r2SCAN meta-GGA predicts that Lu$_{8}$Y$_{7}$FeO$_{16}$(O$_{2}$)$_{8}$ (space group Cm) has a B$_{0}$ of 164 GPa.
r2SCAN meta-GGA predicts that Mo2NiP (space group C2/m) has an elastic shear modulus of 100 GPa and a Young modulus of 266 GPa.
r2SCAN meta-GGA gives a neutral zinc vacancy in ordered ZnSe$_{0.8}$S$_{0.2}$ (space group I$\bar{4}$) a change in net spin moment caused by a single vacancy of 0.64 μB.
r2SCAN meta-GGA gives La2MgIrO6 (space group P21/c) a mean atomic volume of 12.4 Å3/atom.
r2SCAN meta-GGA predicts that ErBi2O4Cl (space group P4/mmm) has an E$_{f}$ of -2.26 eV/atom.
HSEsol gives La11Au12ZnBi16 (space group P1) a ρ of 11.30 g/cm^3 and a signed distance to the hull of all other phases (positive above) of 44 meV atom⁻¹.
RPBE predicts that a Ti$_{3}$GeN$_{2}$(10$\bar{1}$0) slab (space group P6$_{3}$/mmc) (slab: large) has a RPBE adsorption energy of O of -0.776 eV.
the study of a defect (r2SCAN, against HSE06's band edges) gives an interstitial zinc atom in Ag$_{2}$GeO$_{3}$ (space group P2$_{1}$2$_{1}$2$_{1}$) a defect formation energy E$_{f}$ (E$_{F}$ at midgap, most favorable chemical potentials) of 1.95 eV and an interstitial E$_{f}$ at E$_{F}$ = E$_{g}$/2 (elemental chemical potential) of -1.08 eV.